First-principles data

AuPtZn4 (C2/m, No. 12) | r2SCAN | density of states at the Fermi level 0.29 per eV per atom